First-principles data

Crystal & System & Theory & Remark & Result \\
\hline
monoclinic Ga2O3 & point defect N_{O}, charge +2, spin 1/2, on the O site with 3 Ga at a mean 1.91 Å, about C1 symmetry, nucleus: N with 1 O at 1.35 Å and 2 Ga at 1.95 to 2.10 Å, part of the defect and with the most spin & r2SCAN on HSE06 geometries & - & ¹⁴N quadrupole coupling constant e²qQ/h -5.14 MHz; spin density integrated over the atom's Voronoi cell 0.683 electrons \\
In-Zn-O in the amorphous phase (In:Zn at. ratio 1:1) & Zn atom (neighbours O at 1.92, 1.97, 2.00 and 2.12 Å; H at 1.76 Å; nearest metal Zn at 2.88 Å; 1.76 Å from the defect) at interstitial H (charge 0; as H on metal; nearest metals Zn at 1.8 Å, Zn at 1.8 Å, In at 3.6 Å, In at 3.6 Å and Zn at 3.6 Å) & HSE06 on r2SCAN geometries & a learned potential made the glass; this form is never the stable one in HSE06 & Ns↑ − Ns↓ in the atom's PAW sphere -0.014 electrons; p spin population ρp inside the atom's PAW sphere 0.003 electrons; d contribution to the atomic spin moment inside the PAW sphere 0.075 electrons \\